Computed values

* InGaAl2O6 (space group #146): MACE-MPA-0 (machine-learned potential) shear modulus (Hill average) 94.86 GPa, Young's modulus (Hill average) 244.9 GPa, elastic constant C11 357.0 GPa, elastic constant C12 149.6 GPa, elastic constant C13 108.6 GPa, elastic constant C33 319.2 GPa
* Ni2CoPd (space group P4/mmm): EAM (force field) shear modulus (Hill average) 55.66 GPa, Young's modulus (Hill average) 149.3 GPa, elastic constant C11 254.8 GPa, elastic constant C12 85.76 GPa, elastic constant C13 136.8 GPa, elastic constant C33 181.7 GPa